According to GGA-PBEsol, LiNbO$_{3}$ (LN) (space group C2/c) has an orientationally averaged electronic relative permittivity ε$_{r}$,∞ of 4.296 and a n$_{avg}$ (long-wavelength limit, mean over directions) of 2.073. When LiNbO3 (R3c) is measured, the electronic permittivity is 4.5 (single crystal, at 1060 nm, square of refractive index at 1.06 um). When LiNbO3 (trigonal, R3c) is measured, the refractive index is 2.286 (at 633 nm).